Simulation summary

Compound, Symmetry, Method, Longitudinal sound speed in the polycrystalline material [km/s], Polycrystalline transverse sound velocity [km/s], Elastic-constant Debye temperature T_D [K]
Bi2NbVO8, I-4m2, GGA-PBEsol, 5.117, 2.309, 315.1